{"formula": "a-InGaZnO4 (cooling rate 3 K/ps)", "case": "O atom (bonded to 1 In and 2 Zn; to 1 In and 3 Zn without the defect; 3.57 Å from the defect) at interstitial H (charge -1; as a hydroxyl; nearest metals Ga at 2.3 Å, Zn at 2.5 Å, Zn at 2.6 Å, In at 3.0 Å and Zn at 3.1 Å)", "xc": "r²SCAN", "remark": "such values missed their lab check; a learned potential made the glass; it may ionize in a larger cell; metals trap two of the electrons, and in HSE06 such forms are almost never as stable as charge +1", "oxygen-17 quadrupolar coupling C_Q [MHz]": 3.22, "electric-field-gradient (EFG) asymmetry η": 0.53}